First-principles data

* Ge1 Sn4 (Imma), (114)-oriented surface: r2SCAN electron work function 4.34 eV
* CrB-type NiB, (010)-oriented surface, spin polarisation off: r2SCAN electron work function 5.07 eV
* Ni8Pd (I4/mmm), (301) surface: r2SCAN electron work function 4.83 eV
* TiMnGe (P-62m), (20-21) surface, no spin: PBEsol electron work function 4.35 eV
* Co1 Mo1 N2 (P63/mmc), (10-13)-oriented surface, spin polarisation off: PBEsol electron work function 4.45 eV
* C2 Hf2 N1 Ta1 (Immm), (010)-oriented surface: r2SCAN electron work function 2.89 eV
* PbZr2O2 (I4/mmm), (105) surface: PBEsol electron work function 4.08 eV
* Sc4O5 (I4/m), (001) surface: r2SCAN electron work function 1.73 eV
* Al3 Ca2 Mn1 (C2), (101)-oriented surface: r2SCAN electron work function 3.20 eV
* Co2 Rh1 (Pnma), (203)-oriented surface: PBEsol electron work function 5.06 eV
* Ba1 Bi1 In2 Sb1 (R-3m), (01-12)-oriented surface: r2SCAN+rVV10 electron work function 3.55 eV
* As2 Hf3 Sb1 (P63/mmc), (10-12)-oriented surface: r2SCAN electron work function 3.54 eV
* Ge1 Ni9 (P4/m), (100)-oriented surface: r2SCAN electron work function 4.72 eV
* Fe3Bi (P63/mmc), (11-20) surface: r2SCAN electron work function 4.06 eV
* Co1 Lu1 Mn1 Si2 (P4/nmm), (102)-oriented surface: PBEsol electron work function 3.90 eV
* Co1 V1 (Pm-3m), (211)-oriented surface: r2SCAN+rVV10 electron work function 4.18 eV
* C3 Cr2 Ga1 Ti2 (P63/mmc), (10-12)-oriented surface: r2SCAN electron work function 4.02 eV
* Mo3 Ni2 Si3 (Cmcm), (130)-oriented surface, spin polarisation off: r2SCAN electron work function 4.72 eV
* BaSbAs2 (C2/m), (111) surface: r2SCAN+rVV10 electron work function 4.40 eV
* In2Sb2Te3 (R-3m), (10-17) surface: r2SCAN+rVV10 electron work function 4.89 eV
* In1 Nb3 (Pm-3n), (210)-oriented surface: r2SCAN electron work function 4.10 eV
* Y2ScBi2Te (P63/mmc), (10-10) surface: r2SCAN electron work function 3.59 eV
* Ni3 Pt4 (Immm), (701)-oriented surface: r2SCAN electron work function 5.16 eV
* TiV2In (Fm-3m), (311) surface: r2SCAN electron work function 3.80 eV
* Co4 H1 (Pm-3m), (221)-oriented surface: r2SCAN electron work function 4.64 eV
* MoSi (P4/nmm), (001) surface: r2SCAN electron work function 4.33 eV
* TmB12C2 (Imma), (011) surface: r2SCAN electron work function 4.50 eV
* Cu1 Eu1 O2 (R-3m), (01-12)-oriented surface: r2SCAN electron work function 4.23 eV
* Al2 Mn1 (C2/c), (130)-oriented surface: r2SCAN electron work function 4.31 eV
* TaReC (P4/nmm), (110) surface: r2SCAN electron work function 4.35 eV
* LuTaRu4Sn2 (P4/mmm), (112) surface: r2SCAN electron work function 4.44 eV
* Mn2 Ti1 Zr1 (Fm-3m), (110)-oriented surface: r2SCAN electron work function 4.02 eV